{"compound": "NiVTe2", "space_group": "Pmna, No. 53", "method": "r²SCAN", "largest local moment [Bohr magnetons]": 1.77, "Js [T]": 0.00, "absolute spin polarisation at the Fermi level [%]": 0.00, "lowest energy among non-FM spin configurations, referenced to FM [meV per magnetic atom]": -48}
{"compound": "Bi2MoO6", "space_group": "C2/m", "method": "r2SCAN+rVV10", "formation energy per atom [eV/atom]": -1.78}
{"compound": "RhCuGa2", "space_group": "Fm-3m, No. 225", "method": "r²SCAN", "formation energy per atom [eV/atom]": -0.33}
{"compound": "Na3ZrNbSi3O12", "space_group": "Cc, No. 9", "system": "(10-1) face", "method": "r2SCAN+rVV10", "surface energy [J m-2]": 1.20}
{"compound": "tin sesquioxide", "space_group": "R-3, No. 148", "method": "r2SCAN+rVV10", "total magnetic moment per atom [μ_B/atom]": 0.00}
{"compound": "ordered Ba0.5Ca0.5O", "space_group": "R-3m, No. 166", "method": "a search for hops corrected in HSE06 (with a learned potential, which alone relaxed some or all structures)", "Em (H_i, lowest-barrier path, HSE06) [eV]": 0.404}
{"compound": "CaMg23Zn8S32", "space_group": "P-42m, No. 111", "method": "r2SCANh", "total magnetic moment per atom [μ_B/atom]": 0.00}
{"compound": "Ni2SbTe", "space_group": "P-6m2", "method": "LDA", "incompressibility [GPa]": 133}
{"compound": "Sr2MgTeO6", "space_group": "C2/m, No. 12", "method": "r²SCAN", "total magnetic moment per atom [μ_B/atom]": 0.00}
{"compound": "Y2GeS", "space_group": "R-3m, No. 166", "system": "neutral vacant S site", "method": "r²SCAN", "change in net magnetic moment per vacancy [Bohr magnetons]": 0.00}
{"compound": "PbLa2Te4", "space_group": "I-42d, No. 122", "method": "r²SCAN", "electronic contribution to the dielectric constant from r2SCAN": 12.45}
{"compound": "MoSi2-type Ti2Zn", "space_group": "I4/mmm", "system": "(103) surface", "method": "r²SCAN", "E_vac − EF [eV]": 4.41}
{"compound": "Ta2Te3", "space_group": "C2/m, No. 12", "method": "r2SCAN+D4", "ρ_calc [g/cm^3]": 9.22, "decomposition energy (negative if stable) [meV atom⁻¹]": -22, "electronic DOS g(EF) [per eV per atom]": 0.32}
{"compound": "Sc2RuSi2", "space_group": "C2/m", "system": "(20-1) surface", "method": "PBEsol", "E_vac − EF [eV]": 3.33}
{"compound": "scheelite-type PbWO4", "space_group": "I41/a", "method": "r²SCAN", "γ_(001) for the most stable termination [J m-2]": 0.36}
{"compound": "Y2NiBi4", "space_group": "P-4m2", "method": "r2SCAN+rVV10", "formation energy per atom [eV/atom]": -0.63}